DFT results

Within GFN1-xTB (tight binding), In2GaN3 [Pm] is found to have an isotropic shear modulus μ (Hill approximation) of 36.59 GPa and an isotropic Young's modulus in the Voigt–Reuss–Hill (VRH) scheme of 95.83 GPa.
Within Stillinger-Weber (force field), CdHgSe2 [Cm] is found to have an isotropic shear modulus μ (Hill approximation) of 24.53 GPa, an isotropic Young's modulus in the Voigt–Reuss–Hill (VRH) scheme of 63.68 GPa, a Poisson's ratio (Voigt–Reuss–Hill average) of 0.298, a polycrystalline longitudinal sound velocity of 3.490 km/s, a v_t (polycrystal) of 1.871 km/s and an elastic Debye temperature θ_D of 205.1 K.
VCo2PdSi2 [P21/m] was studied in SevenNet-l3i5 (machine-learned potential), where its isotropic shear modulus μ (Hill approximation) equals 59.50 GPa, its isotropic Young's modulus in the Voigt–Reuss–Hill (VRH) scheme equals 161.6 GPa, its Poisson's ratio (Voigt–Reuss–Hill average) equals 0.358, its polycrystalline longitudinal sound velocity equals 6.039 km/s, its v_t (polycrystal) equals 2.838 km/s and its elastic Debye temperature θ_D equals 410.7 K.
Within PET-MAD-S 1.6 (machine-learned potential), wurtzite aluminum nitride [P63mc] is found to have an isotropic shear modulus μ (Hill approximation) of 126.5 GPa, an isotropic Young's modulus in the Voigt–Reuss–Hill (VRH) scheme of 311.4 GPa, an elastic tensor component C11 of 378.6 GPa, an elastic tensor component C12 of 118.0 GPa, an elastic tensor component C13 of 96.50 GPa and an elastic tensor component C33 of 358.0 GPa. Measurements on AlN (P63mc) find a shear modulus of 131 GPa, a Young's modulus of 300 GPa (wurtzite, ceramic), a C11 of 410 GPa, a C12 of 140 GPa (wurtzite, 300 K), a C13 of 99 GPa and a C33 of 395 GPa (wurtzite).
Within SevenNet-0 (machine-learned potential), Au5Ag6Al3 [P3m1] is found to have an isotropic shear modulus μ (Hill approximation) of 10.95 GPa, an isotropic Young's modulus in the Voigt–Reuss–Hill (VRH) scheme of 31.68 GPa, an elastic tensor component C11 of 102.3 GPa, an elastic tensor component C12 of 89.15 GPa, an elastic tensor component C13 of 93.10 GPa and an elastic tensor component C33 of 143.2 GPa.
Within PET-OMAD-S (machine-learned potential), K4AgAlSn2 [C2/m] is found to have an isotropic shear modulus μ (Hill approximation) of 8.33 GPa, an isotropic Young's modulus in the Voigt–Reuss–Hill (VRH) scheme of 21.06 GPa, a Poisson's ratio (Voigt–Reuss–Hill average) of 0.265, a polycrystalline longitudinal sound velocity of 2.850 km/s, a v_t (polycrystal) of 1.613 km/s and an elastic Debye temperature θ_D of 164.4 K.
Within GGA-PBEsol, hexagonal zinc telluride [P63mc] is found to have an isotropic shear modulus μ (Hill approximation) of 23.97 GPa, an isotropic Young's modulus in the Voigt–Reuss–Hill (VRH) scheme of 62.09 GPa, an elastic tensor component C11 of 84.88 GPa, an elastic tensor component C12 of 37.37 GPa and an elastic tensor component C13 of 27.31 GPa. When ZnTe (F-43m) is measured, the shear modulus is 23 GPa (polycrystal, 298 K) and the Young's modulus is 61.3 GPa (bulk sample, nanoindentation).
Be3HgS2Se2 [R3m] was studied in PET-OMat-S (machine-learned potential), where its isotropic shear modulus μ (Hill approximation) equals 35.20 GPa, its isotropic Young's modulus in the Voigt–Reuss–Hill (VRH) scheme equals 89.61 GPa, its elastic tensor component C11 equals 104.7 GPa, its elastic tensor component C12 equals 32.23 GPa, its elastic tensor component C13 equals 41.44 GPa and its elastic tensor component C33 equals 170.0 GPa.